* AbA BcB-stacked WSe2 bilayer at 0° twist, at +2% biaxial strain, sites lettered from the bottom, anions in capitals: rev-vdW-DF2 with spin-orbit coupling (remark: not checked against measurements) VBM at Γ relative to the vacuum level above -5.104 eV, VBM weight on layer 1 from the bottom 46 %, VBM weight on layer 2 from the bottom 54 %, E_C(K) − E_vac,top -4.128 eV, share of the CBM partial charge density in layer 1 from the bottom 100 %, share of the CBM partial charge density in layer 2 from the bottom 0.00 %
* a 3-layer stack of BN in Ab Ca Ab stacking, sites lettered from the bottom, anions in capitals: rev-vdW-DF2 (remark: not checked against measurements) E_v vs. top-surface vacuum level -5.948 eV, CB edge position vs. top vacuum level -1.548 eV